Simulation summary

native oxide of tungsten, modeled as amorphous WO$_3$ with 4.1 OH per nm², MoO2Cl2 adsorbed on a full inhibitor layer of trimethoxy(propyl)silane (bound by Si(nPr)(OMe)3 + H* → SiC5H13O2* + CH4O; 2.0 per nm²), simulation cell cross-section 1.46 nm² | r2SCAN+rVV10 (remark: one patch of a glass that a learned potential made) | shortest distance from the molecule's Mo to an inhibitor's O 2.29 Å | Mo height of the precursor above the pristine layer's top heavy atom -0.5 Å | net Bader charge on the adsorbed molecule -0.10 e